Crystal	Space group	System	lab value	Theory	Remark	Calculated VBM–CBM gap [eV]
NiAgIr6	P4/mmm	-	-	PBEsol	-	0.00
full-Heusler TiFe2Ge	Fm-3m	-	-	SG4	doubtful: the gap is so narrow that the bands may be crossed or inverted	0.13
Sc2MnC2	C2/m	-	-	r2SCAN	-	0.00
Cu3Au-type TaIr3	-	-	-	PBEsol	-	0.00
Mo4Au3O12	Im-3	-2% biaxial strain parallel to (001)	-	PBEsol+DMFT	-	0.00
2H-NbSe2	P63/mmc	uniaxially strained by +1% along [11-20]	unstrained NbSe2 (P63/mmc): band gap 0 eV (a metal, no gap)	HISS	-	0.00
BaAt2	P-3m1	-	-	MVS	-	4.16
Au3Cu7	C2/m	+1.2% uniaxial strain along [100]	-	HISS	-	0.00